First-principles data

| Crystal | Symmetry | Functional | Remark | Mean electron mass [m_e] |
|---|---|---|---|---|
| WPtBaO6 | P312 | DFT (PBEsol) | doubtful | 2.38 |